Computed values

When a neutral N vacancy in Ti4SbN2S (space group P-6m2) (32-atom simulation cell, with respect to the elemental phases) is calculated with HSE06 hybrid DFT (remark: doubtful: it includes the strain energy of another functional's geometry), the formation energy is 4.12 eV. When a neutral N vacancy (site 3 of 3) in Nb4VC2N3 (space group P3m1) (40-atom cell, from the pure elements) is calculated with GAM (remark: doubtful: it includes the strain energy of another functional's geometry), the formation energy is 2.19 eV. We ran WC on a neutral Ge vacancy (site 11 of 11) in SnGe11Si4 (space group P1) (32-atom simulation cell, with respect to the elemental phases) (remark: doubtful: it includes the strain energy of another functional's geometry) and found that its formation energy is 2.39 eV. When a neutral Ga vacancy in La2PtGa (space group P2_1/m) (32-atom simulation cell, with respect to the elemental phases) is calculated with SevenNet-l3i5 (machine-learned potential), the formation energy is 1.07 eV. When a neutral Y-on-K antisite defect (site 1 of 2) in K2YSbS4 (space group P2/m) (32-atom simulation cell, with respect to the elemental phases) is calculated with r2SCAN meta-GGA, the formation energy is 0.02 eV. We ran HSE06 hybrid DFT on a neutral Nb vacancy (11-fold site) in Nb5Ga2Sb (space group I4/mcm) (32-atom simulation cell, with respect to the elemental phases) (remark: doubtful: it includes the strain energy of another functional's geometry) and found that its formation energy is 3.18 eV. We ran mBEEF on a neutral Sn vacancy in SnGeSi3 (space group C2/m) (30-atom simulation cell, with respect to the elemental phases) (remark: doubtful: it includes the strain energy of another functional's geometry) and found that its formation energy is 2.08 eV. When a neutral Si vacancy (site 2 of 3) in Mn3Fe8Si5 (space group Pm-3m) (32-atom simulation cell, with respect to the elemental phases) is calculated with r2SCAN+rVV10 (remark: doubtful), the formation energy is 4.57 eV. When a neutral Ti vacancy (site 2 of 2) in Ti6C2NO3 (space group C2/m) (36-atom cell, from the pure elements) is calculated with MACE-MPA-0 (machine-learned potential), the formation energy is 2.47 eV. When a neutral Ag vacancy (next to 2 Ag, 2 Au and 8 Pd) in Pd4Au2Ag (space group P1) (28-atom simulation cell, with respect to the elemental phases) is calculated with PET-OMAD-S (machine-learned potential), the formation energy is 1.52 eV. We ran HSE06 hybrid DFT on a neutral Al vacancy in RuPtZnAl (space group F-43m) (32-atom simulation cell, with respect to the elemental phases) (remark: doubtful: it includes the strain energy of another functional's geometry) and found that its formation energy is 4.89 eV. We ran PET-MAD-S 1.6 (machine-learned potential) on a neutral La vacancy in LaYZnAl (space group F-43m) (32-atom simulation cell, with respect to the elemental phases) and found that its formation energy is 2.57 eV. When a neutral C-on-N antisite defect in NbMoCN (space group P-6m2) (32-atom simulation cell, with respect to the elemental phases) is calculated with r2SCAN+SOC (remark: doubtful: it includes the strain energy of another functional's geometry), the formation energy is 1.53 eV. We ran r2SCAN meta-GGA on the neutral Li interstitial in Engel's salt (KMgH9C2O10) (46-atom simulation cell, with respect to the elemental phases) and found that its formation energy is 1.01 eV. When a neutral Sr-on-In antisite defect in SrInBi2 (space group P4/mmm) (32-atom simulation cell, with respect to the elemental phases) is calculated with DFT (PBEsol) (remark: doubtful), the formation energy is -1.03 eV. We ran HSE06 hybrid DFT on a neutral Al-on-Ag antisite defect in Ca2AgAl7 (space group P4mm) (40-atom simulation cell, with respect to the elemental phases) (remark: doubtful: it includes the strain energy of another functional's geometry) and found that its formation energy is 0.48 eV.